Q: What does optPBE-vdW give for a (11$\bar{2}$0)-oriented Au1 C1 Nb2 surface (R3m) (film thickness 9.4 Å)?
A: The density of states within about 0.2 eV of the Fermi energy is 0.636 states/eV per atom.

Task: estimate the BLYP result for In substituting for Sn in La2 O6 Sn1 Sr1 (P2$_{1}$/c) (1/4 substitution).
Answer: calculated max. energy gap near E$_{F}$ 1.992 eV and calculated energy gap between occupied and unoccupied states 0.000 eV

Q: What does MACE-MPA-0 (machine-learned potential) give for B1 Nb4 Si1 (P4/mcc)?
A: The E$_{f}$ is -0.56 eV atom⁻¹.

Q: What does DFT-PBEsol give for vanadium substituting for Fe (next to 2 Fe and 6 Si) in diiron silicide (Fe$_{2}$Si) (P$\bar{3}$m1) (1/24 substitution)?
A: The substitution energy E$_{sub}$ is 0.55 eV.